compound, symmetry, case, functional, remark, result
Sr7Au5, C2/m, -, "Eliashberg theory (on r²SCAN's linear response, with PBEsol's spin-orbit correction)", -, "Sommerfeld coefficient γ in r2SCAN, with any correction for spin-orbit coupling 13.25 mJ/(mol K²); superconducting temperature by anisotropic Eliashberg theory in r2SCAN, with any correction for spin-orbit coupling 0.0 K; electron-phonon coupling λ in r2SCAN, with any correction for spin-orbit coupling 0.19; superconducting temperature by isotropic Eliashberg theory in r2SCAN, with any correction for spin-orbit coupling 0.0 K; product of λ and the phonons' mean square energy 12.1 meV²; logarithmic mean energy of the phonons that couple in r2SCAN, with any correction for spin-orbit coupling 6.0 meV"
SrCa3Mg4Si8O24, P2, (010) surface, r²SCAN+rVV10, may be polar, surface energy 2.61 J/m2